First-principles data

formula & symmetry & case & theory & remark & result \\
\hline
Ba$_{2}$AuAs & R-3m, #166 & - & HSE06 hybrid DFT & doubtful & hole mass (harmonic mean over directions) 1.187 m_e \\
TaNb4 & I4/m & - & BEEF-vdW & - & density of states within about 0.4 eV of the Fermi level 1.444 states/eV per atom \\
CaSnPbTe$_{3}$ & Imm2, #44 & - & HSE06 hybrid DFT & - & volume 33.3 Å³/atom \\
AgCuCdSiSe4 & I-4 & - & HSE06 hybrid DFT & - & calculated band gap 1.37 eV \\
SrCaCdAsSb & Cmc2$_{1}$, #36 & - & HSE06 hybrid DFT & - & density 4.889 g/cm³; mean distance to the nearest neighbour 2.886 Å; lattice constant a 4.522 Å; lattice constant b 17.20 Å; lattice constant c 7.629 Å; mean distance from Cd to its 4 nearest neighbours 2.831 Å \\
TaW2Mo & Immm & at 4 GPa & EAM (force field) & - & lowest optical phonon at the zone centre (negative if imaginary) 120.2 cm⁻¹ \\
GaAlSe$_{3}$ & Cc, #9 & - & r2SCAN meta-GGA & - & mean distance from the Se site to its first shell of neighbours 2.418 Å \\
Bi$_{2}$OS$_{2}$ & P4/nmm, #129 & under biaxial strain of +3% in the (001) plane, other dimensions fixed & r2SCAN+D3(BJ) & - & energy relative to the unstrained cell 25.21 meV/atom; mean in-plane stress, positive in tension 5.772 GPa \\
VRuPdAu & Pmmm, #47 & - & PET-OMat-S (machine-learned potential) & without LO-TO splitting & highest zone-center phonon frequency 210 cm-1 \\
CuAlSTe & I212121 & - & r2SCAN meta-GGA & - & bulk modulus 67 GPa \\
Pb$_{4}$Zn$_{2}$SeTe$_{5}$ & P3m1, #156 & - & DFT-LDA & doubtful: it includes the strain energy of another functional's geometry & formation energy -0.27 eV/atom \\
Mg$_{3}$WAs$_{3}$ & Cmcm, #63 & - & r2SCAN meta-GGA & - & density 5.719 g/cm³; mean distance to the nearest neighbour 2.572 Å; lattice constant a 9.994 Å; lattice constant b 10.73 Å; lattice constant c 5.213 Å; mean distance from the As site to its 6 nearest neighbours 2.708 Å \\
ZrNb$_{2}$MoS$_{8}$ & P3m1, #156 & - & rVV10 & - & formation energy -1.16 eV/atom \\
BePbZn$_{2}$S$_{4}$ & I-42m, #121 & - & WC & - & formation energy -0.69 eV/atom \\
ScAu$_{4}$Sn & P6/mmm, #191 & - & TASK & - & density of states within about 0.2 eV of the Fermi level 0.345 states/eV per atom \\
Hg$_{3}$Pb$_{2}$Se$_{5}$ & R3m, #160 & - & r2SCANh & - & calculated band gap 0.64 eV \\
Cd$_{3}$ZnO$_{4}$ & I4/mmm, #139 & - & r2SCAN meta-GGA & - & volume 12.3 Å³/atom \\
Fe3Ge & Pm-3n & - & HSE06 hybrid DFT & - & formation energy -0.12 eV/atom \\
KBeP & P-6m2, #187 & - & DFT (PBEsol) & - & bulk modulus 48 GPa \\
MgCdTe2 & Cm & - & DFT (PBEsol) & - & highest zone-centre vibration of the computed cell 257.0 cm⁻¹ \\
Nb$_{2}$Cr & I4/mcm, #140 & - & MACE-MPA-0 (machine-learned potential) & - & shear modulus (Hill average) 45.39 GPa; Young's modulus (Hill average) 125.3 GPa; elastic constant C11 223.4 GPa; elastic constant C12 120.2 GPa; elastic constant C13 168.8 GPa; elastic constant C33 228.4 GPa \\
IrCuAl$_{2}$ & Fm-3m, #225 & - & PET-OMat-S (machine-learned potential) & - & bulk modulus 168 GPa \\
CdHg2BeS4 & Cm & - & MACE-MPA-0 (machine-learned potential) & - & shear modulus (Hill average) 19.90 GPa; Young's modulus (Hill average) 53.17 GPa; Poisson's ratio (Hill average) 0.336; longitudinal speed of sound in a polycrystal 3.704 km/s; transverse speed of sound in a polycrystal 1.841 km/s; elastic Debye temperature 216.3 K \\
Rb2ZnGeTe4 & I-42m & - & r2SCAN meta-GGA & - & formation energy -0.73 eV/atom \\
Sn$_{2}$TeSe$_{2}$S$_{4}$ & C2, #5 & - & DFT-LDA & - & volume 23.3 Å³/atom \\
TaNb5S6 & P-31m & +3% biaxial strain in the (0001) plane & DFT-LDA & - & volume 15.6 Å³/atom \\
AlB$_{2}$N$_{2}$P & I-4m2, #119 & - & r2SCAN meta-GGA & - & transverse speed of sound in a polycrystal 7.429 km/s; elastic Debye temperature 1157 K \\
RbBrF & I4/mmm & - & HISS & - & volume 27.0 Å³/atom \\
Cs$_{5}$CuO$_{2}$Te & P4/mmm, #123 & - & PET-OMat-S (machine-learned potential) & - & elastic constant C44 5.36 GPa; Poisson's ratio (Hill average) 0.316; longitudinal speed of sound in a polycrystal 2.508 km/s; transverse speed of sound in a polycrystal 1.301 km/s; elastic Debye temperature 127.6 K \\
VWGe2Si2 & P4mm & - & r2SCAN meta-GGA & - & calculated band gap 0.00 eV \\
Ge$_{3}$As$_{4}$ & Fd-3m, #227 & - & rev-vdW-DF2 & - & density of states within about 0.4 eV of the Fermi level 0.602 states/eV per atom \\
chalcopyrite CGSe & - & pressure: 1 GPa & r2SCAN meta-GGA & - & change in volume -1.360 % \\